Computed values

splitting of CHCO* into co-products CH* and CO* on the (111) face of molybdenum by rev-vdW-DF2 → r‡(C–C), breaking bond 2.08 Å, imaginary frequency of the transition state (magnitude, rigid slab) 200 1/cm, total net Bader charge of the adsorbed species in the TS geometry -1.86 e, ZPE correction to the forward barrier -0.06 eV
CCHCHC(a) → CHCHC(a) + C(a) on the ruthenium (10$\bar{1}$1) surface by rev-vdW-DF2 → r‡(C–C), breaking bond 2.07 Å, imaginary frequency of the transition state (magnitude, rigid slab) 503 1/cm, total net Bader charge of the adsorbed species in the TS geometry -1.25 e, ZPE correction to the forward barrier -0.07 eV